the reaction Ir(C2H4)2(acac)* + H* → Ir(C2H4)2* + Hacac* on Ir(100), Hacac: acetylacetone (enol), acac: acetylacetonate | harmonic transition-state theory on optB88-vdW//rev-vdW-DF2 (remark: the same calculation in rev-vdW-DF2 missed its lab check on barriers; a bond is so stretched that an adsorbate may be little more than its pieces; the saddle is only one stage's, and another may be higher; DFT didn't follow the whole path; an earlier saddle may be higher) | log10 of the backward rate constant in s⁻¹ (300 °C, per site at unit coverages) -3.2
4H-SiC (space group P63mc), Cl on C's site next to Ti on Si's site, 4H polytype, charge 0, spin 1/2, on the quasi-cubic site of C and the quasi-cubic site of Si, about Cs symmetry, nucleus: Ti with 4 C at 1.96 to 2.39 Å, 1 Cl at 2.41 Å and 1 Si at 2.64 Å, part of the defect and with the most spin | r2SCAN on HSE06 geometries (remark: transition-metal guests' couplings missed their lab check; the ground state is unsure; the orbital term is left out, and may be large; in a test radical the isotropic part was over 25% off the all-electron value) | axial ⁴⁷Ti hyperfine coupling b (A∥ = a + 2b) 10.4 MHz
non-crystalline Al2O3, one triplet O2 molecule, at one cell's bottleneck, in a ring of 5 Al and 5 O atoms, centred 1.92 Å from the nearest atom of the undisturbed glass, closest contact O to Al 2.14 Å | r2SCAN+rVV10 (remark: not checked against measurements; a learned potential made the glass; the search can miss sites where the gas takes an electron or reacts; for the intact gas, which may also react with the glass; the gas is partly an ion, which semilocal DFT favours; some of the gas's spin passes to the glass; a lower path may be missing) | barrier to permeation (highest point of the easiest path through the glass, relative to the free gas) 3.77 eV | barrier to diffusion (highest point of the easiest path through the glass, relative to the lowest site) 3.34 eV | zero-point correction to the barrier to permeation 0.06 eV
Ge on Si's site near the interface of SiO2 on Si0.75Ge0.25(001) strained to Si, 1.6 Å into the amorphous SiO2 from interface 2, at a site bonded to 4 O | HISS (remark: one site in one model; shallow levels aren't counted) | stable charge across the gap of Si0.75Ge0.25 0.00 e
zircon-type HfSiO4, N incorporated on the O sublattice next to Y incorporated on the Hf sublattice, in its lowest form at each charge | DD-r2SCAN (remark: the pair may not be bound; not checked against measurements) | transition level above valence band (0/-1) 2.79 eV | pressure coefficient of the transition level's height above the valence band (0/-1) 1 meV/GPa | pressure coefficient of the transition level's depth below the conduction band (0/-1) 23 meV/GPa
TaAl3 (space group I4/mmm), D022 structure, under a constant hydrostatic pressure of 4 GPa, in shear on (001) along [010], other stresses relaxed, stress and strain counted from the hydrostatic state | r²SCAN | volume change (at 1.4% shear strain) 0.0 % | volume change (at 3.5% shear strain) 0.1 % | volume change (at 7% shear strain) 0.4 % | volume change (at 10.5% shear strain) 1.0 % | volume change (at 14% shear strain) 1.6 % | volume change (at 17.5% shear strain) 2.5 %
Ta (space group Im-3m), Br randomly substituted for Ta, 6.0 per 100 lattice sites | LDA on PBEsol geometries | density of states at the Fermi level 1.1 states/(eV atom)
zinc blende GaAs, N at an interstitial site, charge -1, Cs symmetry, local vibrational mode: the 3rd highest of 3, mostly of atoms other than the defect's N | RPBE at r2SCAN's lattice (remark: may lie within the host's longitudinal optical band) | harmonic wavenumber (64-site cell, one k-point) 299 cm-1
H on 1L 1T-HfSe2 (one adsorbed atom) | r2SCAN+rVV10 (remark: not checked against measurements; may depend on the cell and k-mesh) | adsorption energy from the free atom (negative if bound) -1.109 eV
Nb(111)/w-AlN(0001)/Nb(111) capacitor in short circuit, 8 cation planes thick, bcc Nb strained to fit the film, abrupt single-domain model | PBEsol with a finer k-mesh on r2SCAN+rVV10 geometries (remark: the same calculation in r2SCAN+rVV10 missed its lab check; an electrode reconstructed; includes any change in the interface's bonding) | change in the electron barrier on polarization switching (pointing away from the electrode minus toward it) -0.19 eV
C on O's site near the interface of amorphous Al2O3 on amorphous In3GaZn2O8, 0.3 Å into the amorphous Al2O3 from interface 1 | r²SCAN (remark: one site in one model; one charge is only metastable; includes a wider rearrangement of the stack; the same calculation in HSE06 missed its lab check) | transition level above valence band of amorphous In3GaZn2O8 (+4/+3) 2.93 eV | transition level above valence band of amorphous In3GaZn2O8 (+4/-2) 1.88 eV | transition level above valence band of amorphous In3GaZn2O8 (+2/+1) 2.82 eV | transition level above valence band of amorphous In3GaZn2O8 (+1/0) 1.40 eV | transition level above valence band of amorphous In3GaZn2O8 (0/-1) 2.06 eV
F-covered α-cristobalite SiO2(101) (F coverage = 4.9 nm⁻²), N atom (bonded to 2 C and Zr; one of 3 alike) of intact adsorbed Zr(NMe2)4, coverage 0.61 per nm² | PBEsol ΔSCF on r2SCAN+rVV10 geometries (remark: not checked against measurements; at best metastable, as a reacted form is lower) | core-level N 1s binding-energy shift (relative to N bonded to 2 C and Zr in gaseous Zr(NMe2)4) 0.66 eV